When the (100) facet of PdZn₃ (I4/mmm) (film 9.2 angstroms in thickness) is calculated with LDA, the work function is 4.74 eV.

When the (100) facet of LaPt₂B₂C (I4/mmm) (film 3.8 angstroms in thickness) is calculated with MVS, the mean density of states in a window of roughly ±0.2 eV centred on E_F is 0.332 states/eV per atom.